Calculated properties

DFT-PBEsol gives FePd3Cu (001) (space group Cmcm) (5.8 Å thick layer) a net spin moment of 0.86 μB per atom.
GAM predicts that TiRhCoSn (110) (space group F-43m) (6.5 Å thick layer) (remark: not the ground state; doubtful) has a net spin moment of 0.01 μB per atom.